Computed values

[transition-state theory with Eckart tunneling on ωB97M-V//ωB97X-D3(BJ)] gas-phase silylation reaction CrO2Cl2 + Si2H6 → CrO2(SiH3)Cl + SiH3Cl (remark: not checked against measurements): log10 of the reaction probability per collision (100 °C, high-pressure limit) = -25.1, log10 of the reaction probability per collision (200 °C, high-pressure limit) = -20.9, log10 of the reaction probability per collision (300 °C, high-pressure limit) = -18.2, log10 of the reaction probability per collision (400 °C, high-pressure limit) = -16.2
[transition-state theory with Eckart tunneling on ωB97M-V//ωB97X-D3(BJ)] the gas-phase ligand exchange MoF6 + SiH2Cl2 → MoHF5 + SiHCl2F (remark: not checked against measurements): log10 of the reaction probability per collision (100 °C, high-pressure limit) = -17.4, log10 of the reaction probability per collision (200 °C, high-pressure limit) = -14.9, log10 of the reaction probability per collision (300 °C, high-pressure limit) = -13.3, log10 of the reaction probability per collision (400 °C, high-pressure limit) = -12.1
[transition-state theory with Eckart tunneling on ωB97M-V//ωB97X-D3(BJ)] gas-phase reaction HfCpCl3 + SiH(NH2)3 → HfHCl3 + Si(NH2)3(cyclo[CHCHCHCHCH]), second reactant: a molecular model of a hydride on nitride; surface modeled: silicon nitride (remark: not checked against measurements; another of the model's groups binds in the highest saddle, which may lie too low): log10 of the reaction probability per collision (100 °C, high-pressure limit) = -26.6, log10 of the reaction probability per collision (200 °C, high-pressure limit) = -22.6, log10 of the reaction probability per collision (300 °C, high-pressure limit) = -20.0, log10 of the reaction probability per collision (400 °C, high-pressure limit) = -18.2
[transition-state theory with Eckart tunneling on ωB97M-V//ωB97X-D3(BJ)] gas-phase reaction Ru(EtCp)(dmpd) + C6H5OH → Ru(OC6H5)(dmpd) + EtCpH, second reactant: a molecular model of a phenolic hydroxyl; surface modeled: an oxidised carbon mask, or a resist; EtCpH: 1-ethylcyclopentadiene, dmpd: 2,4-dimethylpentadienyl (remark: not checked against measurements): log10 of the reaction probability per collision (100 °C, high-pressure limit) = -28.4, log10 of the reaction probability per collision (200 °C, high-pressure limit) = -23.9, log10 of the reaction probability per collision (300 °C, high-pressure limit) = -21.0, log10 of the reaction probability per collision (400 °C, high-pressure limit) = -18.9
[transition-state theory on rev-vdW-DF2//r²SCAN+rVV10] a-Al2O3 with a surface OH coverage of 7.2 per nm², reaction [C2H3O2]* + Mo(C6H6)2 → [C2H3O2]Mo(C6H6)* + C6H6 at a full inhibitor layer of acetic acid (bound by AcOH + OH* → C2H3O2* + H2O; 5.4 per nm²), less one molecule per cell,, 1.11 nm² slab cell, gas phase at 10 Pa (remark: not checked against measurements; a lower path may exist; a structure isn't fully relaxed; from a constrained structure, not a true saddle; one patch of a glass that a learned potential made; the constraint may raise the top; the reference layer relaxed to a lower form; the slab has a lower form; the true top may be higher; with estimated vibrations): log10 of the reaction probability per collision (250 °C) = -22.4
[transition-state theory with Eckart tunneling on ωB97M-V//ωB97X-D3(BJ)] gas-phase reaction between NbCl5 and atomic H yielding NbCl4 and HCl by abstraction (remark: not checked against measurements): log10 of the reaction probability per collision (100 °C, high-pressure limit) = -3.7, log10 of the reaction probability per collision (200 °C, high-pressure limit) = -3.3, log10 of the reaction probability per collision (300 °C, high-pressure limit) = -2.9, log10 of the reaction probability per collision (400 °C, high-pressure limit) = -2.7
[transition-state theory with Eckart tunneling on ωB97M-V//ωB97X-D3(BJ)] gas-phase reaction HfI4 + SiF(OH)(OSiH3)2 → Hf(OSiF(OSiH3)2)I3 + HI, second reactant: a molecular model of a silanol beside a fluoride; surface modeled: silica (remark: not checked against measurements; another of the model's groups binds in the highest saddle, which may lie too low): log10 of the reaction probability per collision (100 °C, high-pressure limit) = -7.0, log10 of the reaction probability per collision (200 °C, high-pressure limit) = -7.1, log10 of the reaction probability per collision (300 °C, high-pressure limit) = -7.1, log10 of the reaction probability per collision (400 °C, high-pressure limit) = -7.1
[transition-state theory with Eckart tunneling on ωB97M-V//ωB97X-D3(BJ)] gas-phase oxidative-addition pathway from RhCl(CO)2 + SiH2Cl2 to Rh(SiH2Cl)Cl2(CO)2 (remark: this method missed its lab check on rates; overstated, as the saddle lies below the reactants; may be far slower at low pressure): log10 of the reaction probability per collision (100 °C, high-pressure limit) = -2.1, log10 of the reaction probability per collision (200 °C, high-pressure limit) = -3.0, log10 of the reaction probability per collision (300 °C, high-pressure limit) = -3.5, log10 of the reaction probability per collision (400 °C, high-pressure limit) = -3.9
[transition-state theory with Eckart tunneling on ωB97M-V//ωB97X-D3(BJ)] vapor-phase conversion of MoOF4 and CO to MoF4 and CO2 via oxygen transfer (remark: this method missed its lab check on rates; spin-contaminated; part of the path wasn't followed, so the barrier may be higher; needs a change of spin, so may be far slower): log10 of the reaction probability per collision (100 °C, singlet path, high-pressure limit) = -31.4, log10 of the reaction probability per collision (200 °C, singlet path, high-pressure limit) = -25.5, log10 of the reaction probability per collision (300 °C, singlet path, high-pressure limit) = -21.6, log10 of the reaction probability per collision (400 °C, singlet path, high-pressure limit) = -18.9
[transition-state theory with Eckart tunneling on ωB97M-V//ωB97X-D3(BJ)] the gas-phase abstraction TiCpCl3 + SiH3 → TiCpCl2 + SiH3Cl (remark: not checked against measurements; overstated, as the saddle lies below the reactants): log10 of the reaction probability per collision (100 °C, high-pressure limit) = -5.6, log10 of the reaction probability per collision (200 °C, high-pressure limit) = -5.5, log10 of the reaction probability per collision (300 °C, high-pressure limit) = -5.4, log10 of the reaction probability per collision (400 °C, high-pressure limit) = -5.3
[transition-state theory on r²SCAN+rVV10] bare Mo(110), reaction MoCl5 → MoCl4* + Cl* at a full inhibitor layer of benzotriazole (bound by benzotriazole → C6H5N3*; 2.0 per nm²), less one molecule per cell,, 1.54 nm² cell, gas at 10 Pa (remark: not checked against measurements; an upper limit; with estimated vibrations): log10 of the reaction probability per collision (400 °C) = 0.0
[transition-state theory with Eckart tunneling on ωB97M-V//ωB97X-D3(BJ)] gas-phase reaction Hf(MeCp)2(CH3)2 + HOSiH2OSiH2OH → Hf(OSiH2OSiH2OH)(MeCp)2(CH3) + CH4, second reactant: a molecular model of a pair of neighbouring silanols; surface modeled: silica (remark: not checked against measurements; a proton relay through the neighboring OH wasn't searched, and can be far lower; overstated, as the saddle lies below the reactants): log10 of the reaction probability per collision (100 °C, high-pressure limit) = -8.3, log10 of the reaction probability per collision (200 °C, high-pressure limit) = -8.3, log10 of the reaction probability per collision (300 °C, high-pressure limit) = -8.4, log10 of the reaction probability per collision (400 °C, high-pressure limit) = -8.4
[transition-state theory with Eckart tunneling on ωB97M-V//ωB97X-D3(BJ)] gas-phase oxidative addition Rh(C2H4)2(acac) + SiH4 → RhH(C2H4)2(SiH3)(acac), acac: acetylacetonate (remark: this method missed its lab check on rates; may be far slower at low pressure): log10 of the reaction probability per collision (100 °C, high-pressure limit) = -8.3, log10 of the reaction probability per collision (200 °C, high-pressure limit) = -7.5, log10 of the reaction probability per collision (300 °C, high-pressure limit) = -6.9, log10 of the reaction probability per collision (400 °C, high-pressure limit) = -6.5
[transition-state theory with Eckart tunneling on ωB97M-V//ωB97X-D3(BJ)] homogeneous gas reaction Si(CH3)4 + SiH2 → CH3SiH2Si(CH3)2CH3 (bond insertion) (remark: this method missed its lab check on rates; may be far slower at low pressure): log10 of the reaction probability per collision (100 °C, high-pressure limit) = -11.2, log10 of the reaction probability per collision (200 °C, high-pressure limit) = -9.8, log10 of the reaction probability per collision (300 °C, high-pressure limit) = -8.9, log10 of the reaction probability per collision (400 °C, high-pressure limit) = -8.2
[transition-state theory with Eckart tunneling on ωB97M-V//ωB97X-D3(BJ)] vapor-phase conversion of VOCl3 and CO to VCl3 and CO2 via oxygen transfer (remark: this method missed its lab check on rates; spin-contaminated; part of the path wasn't followed, so the barrier may be higher; needs a change of spin, so may be far slower): log10 of the reaction probability per collision (100 °C, singlet path, high-pressure limit) = -24.4, log10 of the reaction probability per collision (200 °C, singlet path, high-pressure limit) = -20.0, log10 of the reaction probability per collision (300 °C, singlet path, high-pressure limit) = -17.1, log10 of the reaction probability per collision (400 °C, singlet path, high-pressure limit) = -15.0
[transition-state theory with Eckart tunneling on ωB97M-V//ωB97X-D3(BJ)] bimolecular gas-phase exchange TaCl5 + Si2H6 → TaHCl4 + SiH3SiH2Cl (remark: not checked against measurements): log10 of the reaction probability per collision (100 °C, high-pressure limit) = -15.4, log10 of the reaction probability per collision (200 °C, high-pressure limit) = -13.1, log10 of the reaction probability per collision (300 °C, high-pressure limit) = -11.7, log10 of the reaction probability per collision (400 °C, high-pressure limit) = -10.7
[transition-state theory with Eckart tunneling on ωB97M-V//ωB97X-D3(BJ) (ωB97X-V for some structures)] gas-phase reaction of WCl6 with CH3CH(CH3)OH to form W(CH3CH(CH3)O)Cl5 by proton transfer and HCl elimination (remark: this method missed its lab check on rates): log10 of the reaction probability per collision (100 °C, high-pressure limit) = -13.3, log10 of the reaction probability per collision (200 °C, high-pressure limit) = -11.7, log10 of the reaction probability per collision (300 °C, high-pressure limit) = -10.6, log10 of the reaction probability per collision (400 °C, high-pressure limit) = -9.8
[transition-state theory on rev-vdW-DF2//r²SCAN+rVV10] W (110), bare, reaction Mo(C6H6)2 → C12H11Mo* + H* (by C-H scission) at a full inhibitor layer of bis(dimethylamino)dimethylsilane (bound by SiMe2(NMe2)2 → SiC4H12N* + C2H6N*; 1.3 per nm²), 1.48 nm² slab cell, gas phase at 10 Pa (remark: not checked against measurements; a structure isn't fully relaxed; the inhibitors move aside, over an unknown barrier; with estimated vibrations): log10 of the reaction probability per collision (250 °C) = -8.5
[transition-state theory with Eckart tunneling on ωB97M-V//ωB97X-D3(BJ)] bimolecular gas-phase exchange TaCl5 + SiH2I2 → TaCl4I + SiH2ClI (remark: not checked against measurements): log10 of the reaction probability per collision (100 °C, high-pressure limit) = -15.4, log10 of the reaction probability per collision (200 °C, high-pressure limit) = -13.3, log10 of the reaction probability per collision (300 °C, high-pressure limit) = -12.0, log10 of the reaction probability per collision (400 °C, high-pressure limit) = -11.1
[transition-state theory with Eckart tunneling on ωB97M-V//ωB97X-D3(BJ)] the gas-phase ligand exchange Pt(CH2CHCH2)2 + AlCl3 → Pt(CH2CHCH2)Cl + Al(CH2CHCH2)Cl2 (remark: not checked against measurements; in ωB97M-V at 300 °C it's limited by the products' separation, so only an upper bound; overstated, as the saddle lies below the reactants): log10 of the reaction probability per collision (100 °C, high-pressure limit) = -14.1, log10 of the reaction probability per collision (200 °C, high-pressure limit) = -10.7, log10 of the reaction probability per collision (300 °C, high-pressure limit) = -8.5, log10 of the reaction probability per collision (400 °C, high-pressure limit) = -7.0
[transition-state theory on rev-vdW-DF2//r²SCAN+rVV10] native oxide of tungsten, modeled as amorphous WO3 with 4.1 OH per nm², reaction O-H* + Hf(OtBu)4 → O-Hf(OtBu)3* + tBuOH (Hf(OtBu)4 = tetrakis(tert-butoxo)hafnium), 1.46 nm² slab cell, gas phase at 10 Pa (remark: this method missed its lab check on sticking probabilities; an upper limit; no saddle was found; one patch of a glass that a learned potential made): log10 of the reaction probability per collision (250 °C) = 0.0
[transition-state theory on rev-vdW-DF2//r²SCAN+rVV10] amorphous Si3N4 with 4.3 NH2 and 4.3 NH per 100 Å² of surface, reaction Mo(C6H6)2 → Mo(C6H6)* + C6H6 at a full inhibitor layer of acetic acid (bound by AcOH + NH2* → C2H3O2* + NH3; 4.3 per nm²), 1.16 nm² slab cell, gas phase at 10 Pa (remark: not checked against measurements; a structure isn't fully relaxed; from a constrained structure, not a true saddle; its edge-sharing tetrahedra may be unusually reactive; one patch of a glass that a learned potential made; the slab has a lower form; the true top may be higher; with estimated vibrations): log10 of the reaction probability per collision (250 °C) = -13.8
[transition-state theory on optB88-vdW//r²SCAN+rVV10] amorphous SiO2 with 4.1 OH per nm², reaction [C4H12NSi]* + Mo(C6H6)2 → [C4H12NSi]Mo(C6H6)* + C6H6 at a full inhibitor layer of bis(dimethylamino)dimethylsilane (bound by SiMe2(NMe2)2 + H* → SiC4H12N* + C2H7N; 2.1 per nm²), 1.45 nm² cell, gas at 10 Pa (remark: not checked against measurements; a structure isn't fully relaxed; from a constrained structure, not a true saddle; one patch of a glass that a learned potential made; the slab has a lower form; with estimated vibrations): log10 of the reaction probability per collision (250 °C) = -18.4
[transition-state theory on optB88-vdW//r²SCAN+rVV10] a-Si2N2O (NH2: 1.7 nm⁻², OH: 3.4 nm⁻², NH: 3.4 nm⁻²), reaction N-H* + BCl3 → N-BCl2* + HCl, 1.18 nm² slab cell, gas phase at 10 Pa (remark: r2SCAN+rVV10 missed its lab check on sticking probabilities; its edge-sharing tetrahedra may be unusually reactive; one patch of a glass that a learned potential made; the slab has a lower form; with estimated vibrations): log10 of the reaction probability per collision (250 °C) = 0.0
[transition-state theory with Eckart tunneling on ωB97M-V//ωB97X-D3(BJ)] gas-phase silylation reaction TaI5 + SiH2Cl2 → Ta(SiHCl2)I4 + HI (remark: not checked against measurements): log10 of the reaction probability per collision (100 °C, high-pressure limit) = -21.2, log10 of the reaction probability per collision (200 °C, high-pressure limit) = -18.0, log10 of the reaction probability per collision (300 °C, high-pressure limit) = -15.9, log10 of the reaction probability per collision (400 °C, high-pressure limit) = -14.5
[transition-state theory with Eckart tunneling on ωB97M-V//ωB97X-D3(BJ)] gas-phase reaction WF6 + Si(OH)(OSiH3)3 → W(OSi(OSiH3)3)F5 + HF, second reactant: a molecular model of a lone silanol; surface modeled: silica (remark: not checked against measurements): log10 of the reaction probability per collision (100 °C, high-pressure limit) = -14.0, log10 of the reaction probability per collision (200 °C, high-pressure limit) = -12.5, log10 of the reaction probability per collision (300 °C, high-pressure limit) = -11.5, log10 of the reaction probability per collision (400 °C, high-pressure limit) = -10.8
[transition-state theory on rev-vdW-DF2//r²SCAN+rVV10] Ru (0001), bare, reaction SiH2(NEt2)2 → SiH(NEt2)2* + H* (SiH2(NEt2)2 = bis(diethylamino)silane), 1.57 nm² slab cell, gas phase at 10 Pa (remark: this method missed its lab check on sticking probabilities; an upper limit; no saddle was found): log10 of the reaction probability per collision (250 °C) = 0.0
[transition-state theory with Eckart tunneling on ωB97M-V//ωB97X-D3(BJ)] the gas-phase ligand exchange Ir(acac)(CO)2 + Al(C2H5)3 → Ir(C2H5)(CO)2 + Al(C2H5)2(acac), acac: acetylacetonate (remark: not checked against measurements; overstated, as the saddle lies below the reactants): log10 of the reaction probability per collision (100 °C, high-pressure limit) = -5.2, log10 of the reaction probability per collision (200 °C, high-pressure limit) = -5.6, log10 of the reaction probability per collision (300 °C, high-pressure limit) = -5.9, log10 of the reaction probability per collision (400 °C, high-pressure limit) = -6.0
[transition-state theory with Eckart tunneling on ωB97M-V//ωB97X-D3(BJ)] reaction TiBr4(g) + SiH3N(CH3)2(g) → Ti(N(CH3)2)Br3(g) + SiH3Br(g) (ligand exchange) (remark: not checked against measurements): log10 of the reaction probability per collision (100 °C, high-pressure limit) = -12.4, log10 of the reaction probability per collision (200 °C, high-pressure limit) = -11.1, log10 of the reaction probability per collision (300 °C, high-pressure limit) = -10.2, log10 of the reaction probability per collision (400 °C, high-pressure limit) = -9.6
[transition-state theory with Eckart tunneling on ωB97M-V//ωB97X-D3(BJ)] gas-phase abstraction Ru(cymene)(tmm) + H → Ru(cyclo[C(CH(CH3)2)CHCHC(CH2)CHCH])(tmm) + H2, cymene: p-cymene, tmm: trimethylenemethane (remark: not checked against measurements): log10 of the reaction probability per collision (100 °C, high-pressure limit) = -6.2, log10 of the reaction probability per collision (200 °C, high-pressure limit) = -5.5, log10 of the reaction probability per collision (300 °C, high-pressure limit) = -5.0, log10 of the reaction probability per collision (400 °C, high-pressure limit) = -4.6
[transition-state theory with Eckart tunneling on ωB97M-V//ωB97X-D3(BJ)] gas-phase silylation reaction MoO2Br2 + SiH2Cl2 → MoO2(SiHCl2)Br + HBr (remark: not checked against measurements): log10 of the reaction probability per collision (100 °C, high-pressure limit) = -28.5, log10 of the reaction probability per collision (200 °C, high-pressure limit) = -23.6, log10 of the reaction probability per collision (300 °C, high-pressure limit) = -20.3, log10 of the reaction probability per collision (400 °C, high-pressure limit) = -18.0
[transition-state theory with Eckart tunneling on ωB97M-V//ωB97X-D3(BJ)] the gas-phase abstraction IrCl(CO)3 + H → Ir(CO)3 + HCl (remark: not checked against measurements; overstated, as the saddle lies below the reactants; strong spin-orbit coupling is left out): log10 of the reaction probability per collision (100 °C, high-pressure limit) = 0.0, log10 of the reaction probability per collision (200 °C, high-pressure limit) = -0.1, log10 of the reaction probability per collision (300 °C, high-pressure limit) = -0.3, log10 of the reaction probability per collision (400 °C, high-pressure limit) = -0.5